Calculated properties

When TiPdSi2 (P21/m) is calculated with GGA-PBE, the N(E) within ~0.2 eV of E_F is 0.332 states/eV per atom.

When the (11-20) face of indium gallium aluminum arsenide In2Ga2AlAs5 (R3m) (film 4.2 angstroms in thickness) is calculated with GGA-PBE, the surface energy is 0.40 J/m².

As measured, SiC (phase not stated) has a work function of 4.4 eV. When the (001) surface of rock-salt SiC (Fm-3m) (16.2 Å film) is calculated with PBE+D3, the workfunction is 4.51 eV.

We ran MACE-MPA-0 (machine-learned potential) on the yttrium indium oxide Y5In3O12 (P1) and found that its incompressibility is 141 GPa.

We ran r²SCAN on the (11-20) face of indium aluminum nitride InAlN2 (P3m1) (film 10.0 angstroms in thickness) and found that its CBM depth below vacuum is 4.13 eV.

We ran GGA-PBE on TiVO4 (Cmmm) and found that its N(E) within ~0.2 eV of E_F is 0.460 states/eV per atom, its near-E_F spin polarization is 99.82 % and its largest single-site spin moment (m_max) is 1.061 μ_B.

When RuSeTe (Pmn21) is calculated with GGA-PBE, the unit-cell parameter a is 3.939 Å, the lattice parameter b is 5.129 Å, the c-axis lattice parameter is 6.249 Å, the D_calc is 8.093 g/cm3, the mean nearest-neighbor separation is 2.551 Å and the separation of the closest pair of atoms is 2.527 Å.

When the (010) surface of SnSiO4 (Cmmm) (6.4 Å film) is calculated with GGA-PBE, the VBM depth below vacuum is 7.35 eV.

When ClI2Na3 (C2/c) is calculated with SevenNet-0 (machine-learned potential), the transverse acoustic velocity v_T in polycrystalline form is 1.617 km/s and the Debye temperature (elastic) is 171.2 K.

When a sheet of BiSbSeTe2 (R3m) (2 layers) is calculated with PBEsol+D3(BJ) (remark: doubtful), the CBM depth below vacuum is 4.92 eV.

We ran WC on C8Si7Sn (Pm) and found that its calculated widest DOS gap near the Fermi level E_F is 1.444 eV and its calculated highest occupied to lowest unoccupied eigenvalue gap is 1.444 eV.

When MnNiF4 (Cmmm) is calculated with PBE+U (remark: doubtful), the calculated widest DOS gap near the Fermi level E_F is 3.011 eV.